First-principles data

PBEsol predicts that a neutral vacant P site (Va_P) in trigonal Cs3P2Cl9 (#164) (28-atom cell, from the pure elements) has a formation enthalpy of 3.1 eV.
PBE+D3(BJ) gives a neutral vacant S site (Va_S) (next to 3 Ce) in rhombohedral ZrCeO2S2 (#160) (24-atom cell, from the pure elements) a formation enthalpy of 2.2 eV.
PBEsol predicts that a neutral vacant Al site (Va_Al) (next to 4 P) in trigonal Al2Ga6P7As (#156) (48-atom cell, from the pure elements) has a formation enthalpy of 4.8 eV.
r2SCAN predicts that a neutral vacant N site (Va_N) (site 3 of 3) in trigonal Zr6CN5 (#164) (36-atom cell, from the pure elements) (remark: doubtful) has a formation enthalpy of 3.5 eV.
r²SCAN+D3(BJ)-ATM predicts that a neutral Nb interstitial in NbP (I41md) (36-atom cell, P-rich) (remark: doubtful) has a formation enthalpy of 7.3 eV.
PBEsol predicts that a neutral vacant P site (Va_P) (site 4 of 4) in monoclinic Al6P4AsSb (#8) (36-atom cell, from the pure elements) has a formation enthalpy of 4.1 eV.
MACE-MPA-0 (machine-learned potential) gives a neutral vacant C site (Va_C) (next to 6 Ti) in rhombohedral Ti3NbC4 (#166) (32-atom cell, from the pure elements) a formation enthalpy of 0.7 eV.
r2SCAN predicts that neutral antisite Sc on the In sublattice (Sc_In) in rhombohedral ordered Sc0.5In0.5N (#166) (28-atom cell, from the pure elements) has a formation enthalpy of -4.5 eV.
PBE gives a neutral H interstitial in Ti5Ge3 (P63/mcm) (32-atom cell, Ti-rich) (remark: doubtful: it includes the strain energy of another functional's geometry) a formation enthalpy of -0.5 eV.
PBE predicts that a neutral Ge vacancy in B20 RuGe (P213) (32-atom cell, Ge-rich) has a formation enthalpy of 2.4 eV.
LDA gives a neutral F vacancy (2-fold site) in PbF4 (I4/mmm) (25-atom cell, Pb-rich) (remark: doubtful: it includes the strain energy of another functional's geometry) a formation enthalpy of 0.5 eV.
PET-MAD-S 1.6 (machine-learned potential) gives a neutral vacant As site (Va_As) (site 5 of 5) in monoclinic In6PAs5 (#8) (36-atom cell, from the pure elements) a formation enthalpy of 2.6 eV.
PBE predicts that a neutral Al-on-Ga antisite in CuAu-ordered AlGaAs2 (P-4m2) (32-atom cell, from the pure elements) has a formation enthalpy of -0.3 eV.
PBEsol gives a neutral vacant Si site (Va_Si) (next to 4 Ni) in orthorhombic Ni3CoSi8 (#47) (24-atom cell, from the pure elements) a formation enthalpy of 1.6 eV.
PBE gives a neutral vacant In site (Va_In) in rhombohedral Al2GaInO6 (#146) (40-atom cell, from the pure elements) a formation enthalpy of 7.5 eV.
PET-OMAD-S (machine-learned potential) gives a neutral Ru vacancy in NbRu2Ir (P4/mmm) (32-atom cell, from the pure elements) a formation enthalpy of 2.2 eV.